formula  space group  case  method  remark  ionisation energy [eV]  observed
In₂CaO₄  #62  (001) surface  r2SCAN meta-GGA  -  5.89  -
In₄Te₃  #58  (010) surface  r²SCAN+rVV10  -  4.86  -
Cs2ZnZrSe4  Fddd  (001) surface  r2SCAN meta-GGA  -  4.85  -
ordered Hg₀.₅Cd₀.₅O  #12  (11-1) surface  r2SCAN meta-GGA  -  5.33  -
In₂NaPSe₂  #119  (001) surface  r²SCAN+rVV10  -  3.33  -
Sr3CaS4  Cmmm  (201) surface  r2SCAN meta-GGA  -  4.80  -
BaBiBS4  C2/m  (100) surface  r2SCAN meta-GGA  -  5.58  -
MgCa₅O₆  #12  (131) surface  r²SCAN+rVV10  -  4.34  -
AgSbSe₂  #62  (015) surface  r²SCAN+rVV10  -  5.36  -
wurtzite CdS  #186  (10-10) surface  r²SCAN+rVV10  -  6.21  CdS (P63mc): ionisation energy = 7.21 eV
skippenite (Bi₂TeSe₂)  -  (0001) surface  r²SCAN+rVV10  -  5.85  -
VBiSrO₅  #2  (10-2) surface  r²SCAN+rVV10  -  6.62  -
Nb₂SmN₄  #62  (111) surface  r2SCAN meta-GGA  4f levels left out  3.67  -
Zn₂SiO₄-III  #62  (210) surface  r2SCAN meta-GGA  -  7.30  -
VFe₂Se₃  #11  (10-1) surface  r²SCAN+rVV10  -  5.09  -
Sr2AlO3Br  P21/c  (001) surface  r2SCAN meta-GGA  -  6.65  -
Y₂N  #166  (0001) surface  r²SCAN+rVV10  -  3.87  -
Nb₂MgO₆  #136  (110) surface  r²SCAN+rVV10  -  7.51  -
InAsTe3  P21/c  (201) surface  r2SCAN meta-GGA  -  4.93  -
HfC₂N₄  #60  (010) surface  r²SCAN+rVV10  -  6.82  -
LiBaSb  P63/mmc  (10-12) surface  r²SCAN+rVV10  -  3.47  -
K2Zn5As4  Cmcm  (100) surface  r²SCAN+rVV10  -  2.95  -
MgSrO₂  #152  (10-12) surface  r2SCAN meta-GGA  -  3.52  -
ScSeF  #63  (010) surface  r2SCAN meta-GGA  -  5.47  -
V₃ScO₉  #11  (100) surface  r2SCAN meta-GGA  -  8.25  -
BaIn  Pm-3m  (110) surface  r2SCAN meta-GGA  -  2.87  -
cubic double perovskite WMgBa₂O₆  -  (110) surface  r2SCAN meta-GGA  -  5.75  -
TaNaN₂  #166  (10-14) surface  r2SCAN meta-GGA  -  4.22  -
CaP₂O₆  #14  (001) surface  r2SCAN meta-GGA  -  8.54  -
Li₂SiO₃  #36  (100) surface  r²SCAN+rVV10  -  6.16  -
Ga₂Ca₃Ge₃O₁₂  #230  (110) surface  r2SCAN meta-GGA  -  6.40  -
GdTlNa₂Cl₆  #148  (10-11) surface  r2SCAN meta-GGA  -  6.85  -